Calculated properties

According to HSE06 ΔSCF on r2SCAN+rVV10 geometries, a C atom (in C8H18MoN2; bonded to 3 H and C; one of 6 alike) of the adsorbed product of the step O-Mo(NtBu)2(NMe2)* + H → O-Mo(NtBu)2* + HNMe2 (earlier: Mo(NtBu)2(NMe2)2 binds at O-H and loses NMe2 as HNMe2) on α-cristobalite SiO$_2$(101) surface with 4.9 single silanol groups per nm² (adsorbate coverage of 0.61 per nm²) (remark: not checked against measurements; the product may have lower forms) has a core-level C 1s binding-energy shift (relative to C bonded to 3 H and C in gaseous Mo(NtBu)2(NMe2)2) of 0.15 eV.